Computed values

With HSE06, we obtain for a Ga vacancy near the interface of SiO2 on the polar faces of GaN (6.0 Å into the GaN from interface 1, the Ga face, (0001), of GaN against SiO2, at a site bonded to 4 N, Fermi level at the VBM of GaN, against α-Ga) (remark: one site in one model; the defect moves or rebonds away from this site; not converged with the cell's size; an unsure charge correction; a hybrid's energy for a metal is a doubtful reference; not checked against measurements) a defect formation energy in charge state +4 of 4.19 eV and a defect formation energy in charge state +3 of 4.49 eV.

Calculations on CH2 adsorbed on Si-terminated PtSi(011) (axes b < a < c) precovered with 3.8 CH3 per nm² (cell cross-section 1.58 nm^2) with RPBE//rev-vdW-DF2 (remark: the same calculation in rev-vdW-DF2 missed its lab check on clean surfaces) yield an E_f (vs. CH₄(g), H₂(g)) of 1.33 eV.

Calculations on adsorbed IrCl(CO) on IrAl(110) (mixed Al/Ir termination, I precoverage 4.9 nm⁻²) (cell cross-section 1.02 nm^2) with r2SCAN+rVV10//rev-vdW-DF2 (remark: the same calculation in rev-vdW-DF2 missed its lab check on clean surfaces) yield a reaction energy of formation from solid iridium and the gases CH₄, H₂O, HCl and H₂ of 1.31 eV and a shift in adsorption energy vs. the clean surface (positive if weaker) of 0.52 eV.

Calculations on hydrogen interstitial (H_i) in a-Ga-Sn-Zn-O with Ga:Sn:Zn = 1:2:4 (mean over sites, Fermi level at the conduction band minimum, against ½H₂) with HSE06 (relaxed in HSE06) (remark: a learned potential made the glass; not checked against measurements) yield a formation energy in charge state +1 of -0.72 eV, a formation energy in charge state -1 of -0.08 eV and an energy of formation at charge -1, taking only the hydride form for charge -1 of 0.97 eV.

Calculations on S on O's site near the interface of amorphous SiO2 on monolayer MoS2 (3.2 Å into the amorphous SiO2 from interface 2, at a site bonded to 2 Si, Fermi level at the VBM of monolayer MoS2, against orthorhombic S8 and O2 molecules) with HISS (remark: one site in one model; not checked against measurements) yield a defect formation energy in charge state 0 of 3.61 eV.

With rev-vdW-DF2, we obtain for CH3CH adsorbed on Hf/N-terminated HfN(100) (remark: this method missed its lab check) an E_f (vs. CH₄(g), H₂(g)) of 1.85 eV.

With rev-vdW-DF2, we obtain for NH₂ adsorbed on the Mo(321) surface with 2.4 preadsorbed Cp ligands per nm² (cell cross-section 1.67 nm^2) (remark: this method missed its lab check on clean surfaces; the layer rearranges into a lower form than its reference) an E_f (vs. NH₃(g), H₂(g)) of -1.39 eV.

Calculations on Al(dmap) adsorbed on Al/Cu-terminated η2-CuAl(001) (axes b < c < a) (dmap: 1-dimethylamino-2-propoxide) with RPBE//rev-vdW-DF2 (remark: the same calculation in rev-vdW-DF2 missed its lab check) yield a reaction energy of formation from solid aluminum and the gases CH₄, H₂O, NH₃ and H₂ of 4.34 eV.

With r2SCAN, we obtain for H_O (one H on an O site) in amorphous In-Sn-Zn oxide with In:Sn:Zn = 1:1:1 (site mean, E_F set to the CBM, μ values = ½E(O₂) and ½E(H₂)) (remark: a learned potential made the glass; not checked against measurements) a formation energy in charge state +1 of 2.93 eV.

With RPBE//rev-vdW-DF2, we obtain for dmap adsorbed on Ni-terminated δ-Ni2Si(100) (axes b < a < c) precovered with 15.3 Si per nm² (1.05 nm² cell, dmap: 1-dimethylamino-2-propoxide) (remark: the same calculation in rev-vdW-DF2 missed its lab check on clean surfaces) a formation energy referenced to gas-phase CH₄, H₂O, NH₃ and H₂ of 5.16 eV and a shift in adsorption energy vs. the clean surface (positive if weaker) of -0.08 eV.

With HISS, we obtain for interstitial H near the interface of pseudomorphic Ge on Si(001) (6.8 Å into the Si from interface 1, bonded to 2 Si at charge +1, bonded to 1 Si at charge -1, Fermi level at the VBM of Ge, against H2 molecules) (remark: one site in one model; not checked against measurements) a defect formation energy in charge state +1 of 1.71 eV, a defect formation energy in charge state 0 of 1.88 eV and a defect formation energy in charge state -1 of 1.77 eV.

With DD-PBE0, we obtain for interstitial O in non-crystalline In₂O₃ (site in which it sits as a peroxide ion with charge 0, the two O atoms having In neighbours at 2.21, 2.42 Å and at 2.25, 2.32, 2.56 Å respectively, Fermi level at E_CBM, μ_O = ½E_tot(O₂)) (remark: a learned potential made the glass; not checked against measurements, and a related check on crystals missed; one site in one model) a formation energy in charge state 0 of 0.90 eV and a formation energy in charge state -2 of -1.33 eV.

With r2SCAN, we obtain for an As vacancy near where Al₂O₃ meets the cation-terminated (001) face of In₀.₅Ga₀.₅As (4.9 Å into the In0.5Ga0.5As from interface 1, the upper cation-terminated (001) face of In0.5Ga0.5As against Al2O3, at a site bonded to 2 Ga + 2 In, Fermi level at the VBM of In0.5Ga0.5As, against grey As) (remark: one site in one model; includes a wider rearrangement of the stack; not checked against measurements) a defect formation energy in charge state +1 of 2.37 eV and a defect formation energy in charge state -2 of 4.25 eV.

Calculations on interstitial In near the interface of amorphous Al2O3 on amorphous InGa3Zn2O8 (1.7 Å into the amorphous InGa3Zn2O8 from interface 1, bonded to 5 O at charge +3, bonded to 3 O + 1 Zn at charge +1, Fermi level at the VBM of amorphous InGa3Zn2O8, against tetragonal In) with HISS (remark: one site in one model; includes a wider rearrangement of the stack; not converged with the cell's size; a hybrid's energy for a metal is a doubtful reference; not checked against measurements) yield a defect formation energy in charge state +3 of -8.96 eV and a defect formation energy in charge state +1 of -2.37 eV.

With r2SCAN, we obtain for interstitial H near the Si(111)/Si₃N₄ interface (interface 1, 5.4 Å deep in a-Si₃N₄, charge +1 with 1 N neighbours, charge -1 with 1 Si neighbours, Fermi energy at the silicon valence-band top, H₂-molecule reservoir) (remark: one site in one model; not checked against measurements) a defect formation energy in charge state +1 of 0.41 eV.

Calculations on interstitial Si near the interface of Si4O5N2 on Si(001) (1.2 Å into the Si from interface 1, bonded to 1 N + 1 O + 1 Si at charge +2, bonded to 1 N + 3 Si at charge 0, Fermi level at the VBM of Si, against Si) with HSE06 (remark: one site in one model; not checked against measurements) yield a defect formation energy in charge state +2 of 2.29 eV, a defect formation energy in charge state +1 of 2.72 eV and a defect formation energy in charge state 0 of 3.02 eV.

Calculations on O_i point defect near the interface of a-HfO₂ on a-In₂O₃ (d = 2.3 Å from interface 2 (a-In₂O₃ side), In_1O_1 neighbour shell at q = +2, In_3 at q = -2, E_F = E_V of a-In₂O₃, O₂ molecule reservoir) with r2SCAN (remark: one site in one model; not converged with the cell's size; not checked against measurements) yield a defect formation energy in charge state +1 of 0.46 eV.

With HSE06, we obtain for an O vacancy near the interface of orthorhombic HfO2(100) on amorphous SiO2 (0.3 Å into the orthorhombic HfO2 from interface 2, at a site bonded to 2 Hf + 1 Si, Fermi level at the VBM of orthorhombic HfO2, against O2 molecules) (remark: one site in one model; the defect moves or rebonds away from this site; not converged with the cell's size; not checked against measurements) a defect formation energy in charge state +2 of -2.07 eV.

Calculations on atomic H adsorbed on Ru(0001) precovered with 11.8 F per nm² (1.02 nm² cell) with rev-vdW-DF2 (remark: this method missed its lab check on clean surfaces) yield an E_form (ref. H₂(g)) of -0.08 eV and a shift in adsorption energy vs. the clean surface (positive if weaker) of 0.54 eV.

With rev-vdW-DF2, we obtain for MoBr adsorbed on the Si-terminated (10-11) surface of hexagonal MoSi₂ (remark: this method missed its lab check) a formation energy with Mo(s), HBr(g) and H₂(g) as reference states of -1.11 eV.

With rev-vdW-DF2, we obtain for Ta((CH3)3CN) adsorbed on Al-terminated Al3Ta(110) precovered with 17.2 Al per nm² (cell cross-section 1.4 nm^2) (remark: this method missed its lab check on clean surfaces; the surface itself rearranges; the layer rearranges into a higher form than its reference, and a lower one may exist; an adsorbed state may be short-lived) a ΔE_f [Ta(s), CH₄(g), NH₃(g), H₂(g) reference] of 3.06 eV and a shift in adsorption energy vs. the clean surface (positive if weaker) of 0.05 eV.

With r2SCAN, we obtain for an interstitial O2 molecule in amorphous Ga-Zn oxide (Ga:Zn = 2:1) (at a site beside a void where it rests at charge 0 as a triplet O2 molecule, with O bonded to no metal, and O bonded to no metal, Fermi level at the conduction band minimum, against O2 gas) (remark: a learned potential made the glass; not checked against measurements, and a related check on crystals missed; without dispersion; one site in one model) a formation energy in charge state 0 of 0.11 eV, a formation energy in charge state -1 of -0.12 eV and a formation energy in charge state -2 of -0.65 eV.

Calculations on near-interface N_Si in the SiO₂/Si(001) system (1.5 Å into the Si from interface 2, at a site bonded to 2 O + 2 Si, Fermi level at the VBM of Si, against N2 molecules and Si) with HISS (remark: one site in one model; a nearby site is lower; a lower state of another sort isn't counted; includes a wider rearrangement of the stack; its rebonding leaves an atom further out short of a bond; not checked against measurements) yield a defect formation energy in charge state -1 of 3.22 eV.

With HISS, we obtain for interstitial O in amorphous In-Ga-Zn oxide (In:Ga:Zn = 1:4:1) (at a site where it rests at charge 0 as a peroxide ion, with O bonded to Ga at 1.92 Å, Ga at 1.95 Å, and O bonded to Ga at 2.03 Å, Zn at 2.06 Å, Fermi level at the conduction band minimum, against ½O2) (remark: a learned potential made the glass; not checked against measurements, and a related check on crystals missed; a single hole may be bound too weakly; one site in one model; includes a lasting rearrangement of the glass) a formation energy in charge state -1 of -0.59 eV.